Computed values

Q: What does DFT (PBE) give for In2Ga4P3As3 [Cm]?
A: The ΔH_mix relative to In2PAs (Cm) and Ga2PAs (Cm) is 16.95 meV atom⁻¹.